Q: What does MACE-MPA-0 (machine-learned potential) give for D0a TaNi3 (remark: without LO-TO splitting)?
A: The highest phonon wavenumber at q = 0 (without LO–TO splitting) is 228 cm-1.

Task: estimate the DFT-r2SCAN result for V2TiSiC4 (P3m1, trigonal) (+2.25% strain along the [0001] axis, no transverse cell relaxation) (remark: without LO-TO splitting).
Answer: highest phonon wavenumber at q = 0 (without LO–TO splitting) 714 cm-1